Simulation summary

HSE06 gives Ag3LiC4N4S4 (P1, no. 1) (remark: doubtful: it includes the strain energy of another functional's geometry) a formation energy of 0.08 eV/atom.

r2SCAN gives AlCo4Mn3 (Cmmm, no. 65) (Cmmm ordering, 42% unlike pairs) a formation energy of -0.26 eV/atom.

LAK predicts that Pt4ScMgGe2 (Amm2, no. 38) (remark: doubtful: it includes the strain energy of another functional's geometry) has a formation energy of -0.81 eV/atom.

LDA predicts that Au2BaGeS2Se2 (P21212, no. 18) (remark: doubtful: it includes the strain energy of another functional's geometry) has a formation energy of -0.70 eV/atom.

AM05 predicts that FeRh4La2Sb3 (P-4m2, no. 115) (remark: doubtful: it includes the strain energy of another functional's geometry) has a formation energy of -0.71 eV/atom.

MS-PBEl gives MnIr2Zn (Fm-3m) (remark: not the ground state) a formation energy of -0.24 eV/atom.

LDA gives Sc4BiTeSeS (P2/m) (remark: doubtful: it includes the strain energy of another functional's geometry) a formation energy of -1.49 eV/atom.

MACE-MPA-0 (machine-learned potential) gives ZrHf2Ca2O8 (C2/m, no. 12) a formation energy of -3.52 eV/atom.

BLYP+D3 predicts that kesterite-type SnZnCu2Se4 has a formation energy of -0.41 eV/atom. Measurements on it find a formation enthalpy of -391.91 kJ/mol (298 K, calorimetry from elements).

PBEsol predicts that AlAgRu3Ta3 (Pmm2, no. 25) has a formation energy of -0.05 eV/atom.

PBEsol predicts that Fe2Pd6CuAg (Cm) has a formation energy of -0.04 eV/atom.

PBEsol predicts that CuIrNiAl (Pmmm) has a formation energy of -0.38 eV/atom.

PBEsol gives PdNiPt8La2 (P63/mmc, no. 194) a formation energy of -0.69 eV/atom.

LDA gives A15 PtNb3 a formation energy of -0.42 eV/atom.

PET-OMat-S (machine-learned potential) gives Ru2CuAl4 (I4/mmm) a formation energy of -0.19 eV/atom.

MS2 predicts that NbHfSrNaO6 (F-43m, no. 216) (remark: doubtful: it includes the strain energy of another functional's geometry) has a formation energy of -2.97 eV/atom.